DFT results

a parallel bilayer of CdCl2 on SnSe2 in AbC AbC stacking, sites lettered from the bottom, anions in capitals, strained to a common lattice / optB86b-vdW (remark: not checked against measurements; sensitive to the choice of valence shells) / interlayer spacing d (between the facing atomic planes): 3.067 angstrom
a bilayer of BiTeBr (Te-Bi-Br from the bottom) on BiTeBr (Br-Bi-Te from the bottom) in AcB CbA stacking, sites lettered from the bottom, anions in capitals / rev-vdW-DF2 (remark: not checked against measurements; sensitive to the choice of valence shells) / interlayer spacing d (between the facing atomic planes): 3.250 angstrom
bilayer of GaSe-type In2SSe (S-In-In-Se from the bottom) in AbbA BaaB stacking, stacking order: bottom → top, anions: uppercase / rev-vdW-DF2 (remark: not checked against measurements; sensitive to the choice of valence shells) / interlayer spacing d (between the facing atomic planes): 3.033 angstrom
WSSe/WSSe bilayer (AbA BcB, bottom layer Se-W-S, top layer S-W-Se, both read upward), εxx = εyy = +2%, atomic planes listed from the bottom, A/B/C for anions and a/b/c for cations / DFT-LDA (remark: not checked against measurements) / interlayer spacing d (between the facing atomic planes): 2.860 angstrom / electrostatic potential of the top vacuum region relative to the bottom one: -103.0 mV / interlayer shear mode frequency in the rigid-layer approximation: 18.7 cm-1 / rigid-layer breathing mode frequency: 29.3 cm-1 / valence-band splitting Δv(K) between the two highest bands: 112 meV / difference in mean electrostatic potential at the atomic sites (upper layer minus lower): -102.6 mV
bilayer of GaSe-type GaInSe2 (Se-Ga-In-Se from the bottom) on ZrSe2 in AbC AccA stacking, stacking notation starts at the bottom, capitals mark anions, common in-plane lattice imposed on the layers / optB86b-vdW (remark: not checked against measurements; sensitive to the choice of valence shells) / interlayer spacing d (between the facing atomic planes): 3.094 angstrom
MoSSe/MoSSe bilayer (AbA BcB, bottom layer S-Mo-Se, top layer Se-Mo-S, both read upward), εxx = εyy = -2%, atomic planes listed from the bottom, A/B/C for anions and a/b/c for cations / rev-vdW-DF2 (remark: not checked against measurements; sensitive to the choice of valence shells) / interlayer spacing d (between the facing atomic planes): 3.249 angstrom